PBEsol ΔSCF on r2SCAN geometries predicts that F(O)-Va(Y) in cubic yttrium sesquioxide (Ia-3) (charge -2, on the Y site with 6 O at 2.28 Å, atom: O with 3 Y at 2.13 to 2.24 Å, 2.6 Å from the defect) (remark: such values missed their lab check) has an O 1s binding energy shift with respect to the pristine bulk of -1.23 eV.
optB88-vdW//rev-vdW-DF2 gives the surface reaction HCO_ads → CO_ads + H_ads on single-crystal Ir(111) (remark: the same calculation in rev-vdW-DF2 missed its lab check) a forward activation barrier from the adsorbed reactant of 0.50 eV.
rev-vdW-DF2//r2SCAN+rVV10 gives the removal of one surface atom as GeH2(g) on germanium (100) surface, initially bare with p(2×2) buckled dimers, with 9.4 × 10¹⁴ H atoms/cm² adsorbed (periodic surface cell, 1.28 nm² in area) (remark: not checked against measurements; a rebuilt layer, which a real surface needn't reach; an upper bound) a ΔE_removal at the most favorable site found, with any ligands drawn from the surface of 3.30 eV.
ωB97M-V//ωB97X-D3(BJ) gives the ionizing collision of an electron with a free GaBr molecule yielding Ga + Br⁺ + 2e (remark: not checked against measurements) a minimum energy thermochemically required for the reaction at 0 K of 15.79 eV.
PBE0-D3(BJ)//ωB97X-D3(BJ) gives the gas-phase dissociative electron attachment e⁻ + ZnCl(iPr-amd) → Zn(iPr-amd) + Cl⁻ (iPr-amd: N,N'-diisopropylacetamidinato) (remark: not checked against measurements) a minimum energy thermochemically required for the reaction at 0 K of 1.14 eV.
ωB97M-V//ωB97X-D3(BJ) predicts that the gas-phase dissociative electron attachment e⁻ + SiMe3(NEtMe) → SiMe2(NEtMe)⁻ + CH3 (remark: not checked against measurements) has a minimum energy thermochemically required for the reaction at 0 K of 3.01 eV.
ωB97X-D3(BJ) gives gaseous GeMe3(OH)⁺ (doublet, cation of: hydroxytrimethylgermane) a largest ∠C–Ge–O of 117 °.
transition-state theory on optB88-vdW//r2SCAN+rVV10 predicts that a full inhibitor layer of 1,3-dimethylimidazol-2-ylidene (bound by IMe → IMe*) on non-crystalline Al2O3 with 7.2 surface OH groups per square nanometer (supercell area 1.11 nm², surface density 0.9 molecules per nm²) (remark: r2SCAN+rVV10 missed its lab check on layers' densities and losses; one more molecule would fit; one patch of a glass that a learned potential made; the slab has a lower form) has a 150 °C rate constant for desorption as the intact molecule, as log10(k/s⁻¹) of -3.9, a 250 °C rate constant for desorption as the intact molecule, as log10(k/s⁻¹) of 0.3, a 350 °C rate constant for desorption as the intact molecule, as log10(k/s⁻¹) of 3.1 and a 450 °C rate constant for desorption as the intact molecule, as log10(k/s⁻¹) of 5.2.
transition-state theory on HSE06-D3(BJ)//r2SCAN+rVV10 gives bis(ethylcyclopentadienyl)ruthenium adsorbed on a-Si2N2O (NH2: 1.7 nm⁻², OH: 3.4 nm⁻², NH: 3.4 nm⁻²) (1.18 nm² slab cell, gas phase at 10 Pa) (remark: not checked against measurements; one patch of a glass that a learned potential made; the slab has a lower form) a log10 of the equilibrium fractional coverage by the intact molecule at 250 °C, ignoring reactions of -4.3.
ωB97M-V//ωB97X-D3(BJ) predicts that the electron-attachment-induced cleavage of vapor-phase InBr2 into neutral InBr and the atomic bromine anion (remark: not checked against measurements) has a minimum energy thermochemically required for the reaction at 0 K of -1.85 eV.
DFT-PBEsol gives sphalerite-type AlN with Ca and Si occupying 12.5% and 12.5% of the cation sublattice, respectively (fully relaxed Al36Ca6Si6N48 supercell, one special quasi-random structure) (remark: not checked against measurements) a lattice constant a of 4.449 angstrom.
r2SCAN-D4//ωB97X-D3(BJ) predicts that the gas-phase ion-pair formation e⁻ + Al(OiPr)3 → Al(OiPr)2⁻ + OiPr⁺ (rearranged) + e⁻ (remark: not checked against measurements) has a minimum energy thermochemically required for the reaction at 0 K of 9.00 eV.
HSE06 on r2SCAN geometries gives an In atom (bonded to 5 O; 3.80 Å from the defect) at an O vacancy (charge 0; the missing O was bonded to 1 In and 3 Zn; nearest metals In at 1.5 Å, Zn at 1.7 Å, Zn at 2.4 Å, Zn at 2.4 Å and In at 3.4 Å) in a-InZnO (In:Zn = 1:1) (remark: such values missed their lab check, which had only other elements; a learned potential made the glass) a C_Q(¹¹⁵In) of -144 MHz.
DFT-r2SCAN gives Va(Hf) in tetragonal dihafnium silicide (I4/mcm) a point-defect relaxation volume from a 192-site supercell calculation of -2.9 Å3 and a separation between the vacancy center and the closest silicon atom of 2.75 angstrom.
harmonic transition-state theory on rev-vdW-DF2 gives the reaction Al(N(CH3)2)2(Cp)* → Al(N(CH3)2)2* + (Cp)* on Al-terminated Al3Ta(110) (remark: this method missed its lab check on barriers; the barrier may be too low, as DFT didn't follow the whole path) a lg(k_fwd/s⁻¹) at 200 °C of 1.9, a lg(k_fwd/s⁻¹) at 300 °C of 3.9, a lg(k_fwd/s⁻¹) at 400 °C of 5.2, a log10 of the backward rate constant in site⁻¹ s⁻¹ at 300 °C and unit coverages of 2.8 and a log10 γ at 300 °C, γ = reaction probability per gas-surface collision of 0.0.
ωB97M-V//ωB97X-D3(BJ) predicts that the gas-phase reaction WCl5 + Si(OCH3)(OSiH3)3 → W(OSi(OSiH3)3)Cl4 + CH3Cl (second reactant: a molecular model of a methoxy group; surface modeled: silica) (remark: not checked against measurements; strong spin-orbit coupling is left out) has a transition-state enthalpy at 298 K (relative to the separated reactants, doublet path, step 1 of 2) of 101.9 kJ/mol.
HSE06-D3(BJ) on r2SCAN+rVV10 geometries gives the Ar-graphene system (single atom, defect-free sheet, no substrate) (remark: r2SCAN+rVV10 missed its lab check on the few such cases measured) an E_ads (physisorption, negative = bound) of -0.100 eV.
DD-PBE0 on HSE06 geometries predicts that Sn on Si's site next to a vacancy of Si in diamond cubic Si (Fd-3m) (charge +1, spin 1/2, about C2h symmetry, nucleus: Sn with 6 Si at 2.87 to 2.89 Å, part of the defect, 2.87 Å from the atom with the most spin) (remark: sensitive to the k-mesh; the isotropic part lacks core polarization) has an isotropic component of the tin-119 hyperfine tensor of 331 MHz and an anisotropic ¹¹⁹Sn hyperfine coupling constant b (A∥ = a + 2b) of 11.0 MHz.
r2SCAN+rVV10 gives a free-standing Hf0.5Zr0.5O2 slab (parent phase: polar orthorhombic Pca21, orientation: (100), cation layers: 12) (polar axis: c, ordering: alternate Hf and Zr planes, adsorbates: none) (remark: not checked against measurements) an ECoN in cation layer 1 (numbered from the positive face of the polarization) of 4.9, an ECoN in cation layer 2 (numbered from the positive face of the polarization) of 6.2, an ECoN in cation layer 3 (numbered from the positive face of the polarization) of 6.6, an ECoN in cation layer 4 (numbered from the positive face of the polarization) of 6.7, an ECoN in cation layer 5 (numbered from the positive face of the polarization) of 6.8 and an ECoN in cation layer 6 (numbered from the positive face of the polarization) of 6.8.
DFT-PBEsol predicts that the (33-62) twin boundary in WC-type MoP (remark: not checked against measurements) has a work of separation per unit area of 3.66 J m-2.
rev-vdW-DF2 on r2SCAN+rVV10 geometries predicts that one He atom in Si3N4 (amorphous) (min.-energy site, 1 cell, d(center–nearest atom) = 2.7 Å in pristine glass, min. contact d(He···N) = 2.72 Å) (remark: not checked against measurements; a learned potential made the glass) has an incorporation energy E_inc (free-gas reference, negative means bound) of 0.10 eV.
ωB97M-V//PBE0-D3(BJ) gives the gas-phase reaction AlH2(NHMe) → AlH3 + HN=CH2 (remark: not checked against measurements) a reaction enthalpy ΔHr at T = 298 K of 205.4 kJ/mol, a ΔrG (298 K, 1 bar) of 163 kJ/mol, a ΔrG (500 K, 1 bar) of 134 kJ/mol and a ΔrG (700 K, 1 bar) of 106 kJ/mol.
DFT-r2SCAN predicts that N on O's site in amorphous In-Zn oxide (In:Zn = 5:1) (at an O site originally bonded to In at 2.08 Å, In at 2.13 Å, In at 2.17 Å, In at 2.27 Å) (remark: a learned potential made the glass; not checked against measurements, and a related check on crystals missed; the RPA puts such levels lower in energy; one site in one model) has a charge-state transition level (+/-) under the CBM of 0.39 eV.
DFT-HSE06 predicts that a C dangling bond (backed by three Si) with added NH2 near the interface of SiO2 on the polar faces of 4H-SiC (0.9 Å into the 4H-SiC from interface 2, the C face, (000-1), of 4H-SiC against SiO2) (remark: one site in one model; this method missed its lab check) has an A_iso(14N) of the atom with the highest spin population, q = +1 of 27.1 MHz.
HSE06 on r2SCAN geometries predicts that an In atom (bonded to 5 O; to 6 O without the defect; 3.15 Å from the defect) at interstitial H (charge +1; as a hydroxyl; nearest metals Ga at 2.4 Å, Zn at 2.5 Å, Ga at 3.1 Å, In at 3.2 Å and Zn at 3.7 Å) in amorphous In-Ga-Zn oxide (In:Ga:Zn = 3:2:1) (remark: such values missed their lab check, which had only other elements; a learned potential made the glass) has a C_Q(¹¹⁵In) of 250 MHz.
ωB97M-V with measured sublimation enthalpies predicts that the reaction Rh(EtCp)(CO)2(g) + 7 O2(g) → Rh(s) + 7 CO2(g) + 2 CO(g) + 9/2 H2(g) (remark: this method missed its lab check) has an enthalpy change of the reaction at 298 K of -28.22 eV.
r2SCAN+rVV10//PBE0-D3(BJ) gives the gas-phase reaction SiH3OC(CF3)(CHC(CF3)(O)) → SiH2OC(CF3)(CHC(CF3)(O)) + H a reaction enthalpy ΔrH at T = 298 K of 148.5 kJ/mol.
r2SCAN+rVV10 gives fluorinated bixbyite In2O3(111) with 3.4 μ-F per nm², after each of 3.4 O per nm² was exchanged for 2 F (periodic surface cell, 1.78 nm² in area) (remark: a rebuilt layer, which a real surface needn't reach) an initial-state mean Bader charge of the surface indium atoms that go on to bond 2 added F of 1.96 e, a q_In from Bader analysis, averaged over surface In with 2 bonded added F, after modification of 2.05 e, an initial average length of the back bonds to fluorine and oxygen left intact by the modification, for surface indium that binds 2 of the introduced fluorine atoms of 2.189 angstrom and a bond distance averaged over the intact back bonds from surface In carrying 2 added F to its F and O neighbors, after modification of 2.179 angstrom.
DFT-PBEsol gives polar orthorhombic HfO2 with Ce substituting for 6.25% of the cations ((001) film with εxx = εyy = -1% in the film plane, one Hf30Ce2O64 SQS supercell, all polar units switched together via the tetragonal phase) (remark: not checked against measurements) a switching barrier Eb of 66.8 meV per formula unit, an energy of the polarization-reversed state with respect to the starting state, for a fixed dopant arrangement of 2.8 meV per formula unit and a spontaneous polarization Ps (half the switched charge along c) of 54.6 μC cm⁻².
DFT-r2SCAN gives W-substituted SnO2 (P42/mnm, Sn-site dopant fraction x = 6.25%, N_W = 1.7×10²¹ cm⁻³) (periodic neutral impurities, r2SCAN lattice of the undoped host, spin-orbit coupling neglected) (remark: not checked against measurements; dopant states pin the Fermi level, so the carrier count is an estimate) a projection of the CBM state onto W of 6.4 % and a minority-spin CBM minus majority-spin CBM of -0.022 eV.
DLPNO-CCSD(T)/CBS//B3LYP-D4 plus ωB97M-V/SMD solvation with no outer waters gives [Zr(C2H4NO2)(OH)3(H2O)](aq) + C2H5NO2(aq) = [Zr(C2H4NO2)2(OH)2(H2O)](aq) + H2O (ligand, in any protonation state: glycinate) (remark: not checked against measurements, and ωB97M-V/SMD's mean absolute error on binding constants is 8.1 log units) a logarithm of the equilibrium constant (log_10 K) at 25 °C of 3.8.
ωB97M-V//ωB97X-D3(BJ) predicts that the gas-phase dissociative ionization e⁻ + Ti(NEtMe) → Ti + NEtMe⁺ (rearranged) + 2 e⁻ (remark: not checked against measurements; a ground state's spin is unsure) has a minimum energy thermochemically required for the reaction at 0 K of 7.85 eV.